Calculated properties

Crystal & Space group & Method & Absolute value of the nuclear quadrupole coupling constant of gallium [MHz] & Highest pure quadrupole resonance frequency of gallium [MHz] \\
\hline
Ag$_{8}$Ga$_{4}$Sr & I4/mmm, no. 139 & DFT (r2SCAN) & 9.16 & 4.58 \\